1. Pnnm RuAs2(010) on I-42d CuInSe2(103): r2SCAN+rVV10 work per unit area to separate the interface into two free surfaces 0.896 J/m^2, minimum distance across the interface d_min 2.58 Å, interfacial dipole shift -0.403 eV